Calculated properties

## isolated neutral Rb–Cs diatomic system, lowest electronic state identified
scalar-relativistic r²SCAN results
HOMO energy at 0.35 Å: -3.52 eV
HOMO energy at 0.4 Å: -3.50 eV
HOMO energy at 0.45 Å: -4.41 eV
HOMO energy at 0.5 Å: -3.99 eV
HOMO energy at 0.6 Å: -4.61 eV
HOMO energy at 0.7 Å: -3.25 eV

## GaAs in #216, 1/2[1-10](111) slip, shuffle set, normal strain of −3% (negative = compressive), energies as enthalpies at that constant normal stress
PBEsol on r²SCAN geometries results
remark: not checked against measurements
unstable stacking-fault energy, relaxed only along the normal: 1156 mJ/m²

## GaSb-I, substitutional Cr impurity at the Ga site, chemical potentials referenced to the elemental phases
rev-vdW-DF2 with HSE06 band edges results
remark: an unsure finite-size correction; not checked against measurements
midgap formation energy: 1.81 eV
q minimizing the formation energy E_f(q) at EF = Eg/2 above the VBM: 0.00 e

## NH3* → NH2* + H* on Mo(110) precovered with 7.1 F/nm², lateral cell area: 1.12 nm²
rev-vdW-DF2 results
remark: this method missed its lab check on clean surfaces' barriers; the barrier may be too high, as the path starts above the reactants' lowest state; the layer rearranges into a higher form than its reference, and a lower one may exist; any barrier to entering the layer is left out
transition-state level on the energy profile, with the gas-phase reactant as zero: -0.10 eV

## aqueous [Pb(C4H4O6)(H2O)], distorted seesaw, singlet, ligand bound by 1 alcohol OH and 2 carboxyl O, protonated at alcohol O and coordinated alcohol O; ligand, in any protonation state: L-tartrate
B3LYP-D4/C-PCM with no outer waters results
bond distance d(O–H) for the H with the most positive atomic charge: 0.972 Å
zero-point energy (ZPE): 300.2 kJ mol⁻¹
lead coordination number (CN): 4

## SiMe3(NHSiMe3) adsorbed on a free sheet of graphene, undissociated, 0.77 molecules/nm²
r²SCAN+rVV10 results
remark: not checked against measurements
ΔE_ads (negative means binding): -0.52 eV

## diamond-cubic Ge in #227, Au interstitial defect, lowest-energy state along the hop path
HSE06 results
remark: the same calculation in r2SCAN missed its lab check
ΔV_rel (q = +1, EF = EV): 23.0 Å³
ΔV_rel (q = +1, EF = EC): 31.1 Å³

## cyclo[CH2CH2CH2CH2CH]* ⟶ cyclo[CH2CH2CH2CHCH]* + H* on Al3Ti(110) with Al termination
harmonic transition-state theory on r²SCAN+rVV10//rev-vdW-DF2 results
remark: the same calculation in rev-vdW-DF2 missed its lab check on barriers
lg(k_fwd/s⁻¹) at 200 °C: 3.0
lg(k_fwd/s⁻¹) at 300 °C: 4.7
lg(k_fwd/s⁻¹) at 400 °C: 5.9
base-10 logarithm of the per-site reverse rate constant in s⁻¹ at 300 °C and unit coverages: 5.9

## gas-phase reaction Cu(acac)(vtms) → Cu(acac) + SiMe3(vinyl), acac: acetylacetonato, vtms: vinyltrimethylsilane
CCSD(T)//PBE0-D3(BJ) results
reaction enthalpy for bond cleavage at 298 K: 182.7 kJ mol⁻¹

## unsupported (001) nanosheet comprising 8 cationic layers of orthorhombic Pca21-ZrO2, uncapped clean surfaces, c-axis polar, sides named for the polarization inherited from the bulk on cutting
r²SCAN on r²SCAN+rVV10 geometries results
remark: not checked against measurements; the film left that phase as it relaxed, and what it became depends on the search
slab energy in excess of the bulk crystal divided by the total area of both surfaces: 1.506 J/m2
E_rel (reference: bulk monoclinic P21/c): 363.5 meV per cation
ΔE_vac (P+ surface minus P− surface): -0.04 eV

## a-InGaO (In:Ga = 1:5), In atom (neighbours O at 2.11, 2.16, 2.18, 2.20, 2.33 and 2.40 Å; nearest metal Ga at 3.17 Å; 6.76 Å from the defect) at an O vacancy holding one H (charge 0; as H on metal; the missing O was bonded to 3 Ga; nearest metals Ga at 1.8 Å, Ga at 2.1 Å, Ga at 2.3 Å, Ga at 3.2 Å and Ga at 3.3 Å)
r2SCAN results
remark: a learned potential made the glass; it may ionize in a larger cell; this form is never the stable one in HSE06
s-like net spin within the atom's PAW radius: 0.001 electrons
p-projected spin density integrated over the atomic PAW sphere: 0.000 electrons
d spin density integrated over the atom's PAW sphere: 0.000 electrons

## AuAgCs2Cl6 in #225, geometry optimized at the r²SCAN level
HSE06 results
remark: without dispersion, so weakly bound layers or chains may lie too far apart
Fermi velocity averaged over the Fermi surface: 6.86 ×10⁵ m/s